crystal, functional, remark, result
InTaO4(010) covered by Ag(001), r²SCAN+rVV10, this method failed a lab check: a work of adhesion's change between two substrates, W_sep 1.05 J m-2; work of adhesion (capped at twice the metal surface energy) 1.05 J m-2; contact angle θ 101 degrees
hexagonal Zn(0001) grown on hexagonal InN(0001)A, r²SCAN+rVV10, this method failed a lab check: work of separation, W_sep 1.98 J m-2
cubic HfN(100) grown on tetragonal MgF2(100), r²SCAN+rVV10, this method failed a lab check: work of separation, W_sep 0.87 J m-2
cubic CeO2(110) grown on cubic LaAlO3(110), r²SCAN+rVV10, -, W_sep 1.42 J m-2; shortest interfacial contact distance 2.27 angstrom; interface dipole -1.78 eV
TiSi(001) covered by Au(001), r²SCAN+rVV10, -, W_sep 2.70 J m-2; work of adhesion (capped at twice the metal surface energy) 2.70 J m-2; interfacial separation 1.61 angstrom
P-3m1 CaMg2As2(0001) on Cc Cu2SiS3(010), r²SCAN+rVV10, -, W_sep 0.82 J m-2; shortest interfacial contact distance 2.40 angstrom; interface dipole -1.76 eV
ZrC(001) covered by Ce(111), r²SCAN+rVV10, -, W_sep 2.20 J m-2; work of adhesion (capped at twice the metal surface energy) 2.20 J m-2; contact angle θ 58 degrees; interfacial separation 2.37 angstrom
delafossite PtCoO2(0001) grown on hexagonal BaAgSb(0001), r²SCAN+rVV10, this method failed a lab check: work of separation, W_sep 1.98 J m-2
trigonal Ta2C(10-10) grown on cubic BAs(110), r²SCAN+rVV10, this method failed a lab check: work of separation, W_sep 3.33 J m-2
CuAu(101) on ZnO(10−10) (wurtzite structure), r²SCAN+rVV10, this method failed a lab check: a work of adhesion's change between two substrates, W_sep 1.41 J m-2; work of adhesion (capped at twice the metal surface energy) 1.41 J m-2; contact angle θ 90 degrees
D03 Fe3Si(111) grown on rock-salt SrPo(100), r²SCAN+rVV10, this method failed a lab check: work of separation, W_sep 1.27 J m-2
Cmcm Hf3AlN(001) on Pnma Ni2Si(001), r²SCAN+rVV10, -, W_sep 3.84 J m-2; shortest interfacial contact distance 2.30 angstrom; contact potential -0.56 eV
P63/mmc TiSe(10-10) on Pm-3m Ti3AlC(100), r²SCAN+rVV10, -, W_sep 2.14 J m-2; shortest interfacial contact distance 2.02 angstrom; contact potential -0.39 eV
cubic YMg(100) grown on cubic SrMnO3(100), r²SCAN+rVV10, this method failed a lab check: work of separation, W_sep 7.25 J m-2
"chalcopyrite AgGaTe2(103) grown on chalcopyrite CuInTe2(103), lattice match 2", r²SCAN+rVV10, -, W_sep 1.19 J m-2; shortest interfacial contact distance 2.57 angstrom; interface dipole 0.34 eV
cubic TiCoSb(100) grown on tetragonal Cu2ZnGeSe4(001), r²SCAN+rVV10, -, W_sep 2.36 J m-2; shortest interfacial contact distance 2.33 angstrom; interface dipole -0.84 eV